With DD-PBE0 on HSE06 geometries, we obtain for the Sn(Hf)-Cu(i) associate in monoclinic HfO2 (charge 0, spin 1/2, about C1 symmetry, nucleus: O with 3 Hf at 2.12 to 2.26 Å and 1 Sn at 2.21 Å, 2.21 Å from the atom with the most spin) (remark: this charge is never the stable one) a ¹⁷O A_iso of -58.5 MHz, an anisotropic ¹⁷O hyperfine coupling constant b (A∥ = a + 2b) of -7.13 MHz, a CQ(¹⁷O) of -1.94 MHz and a site spin magnetisation (Voronoi-cell integration) of 0.055 electrons.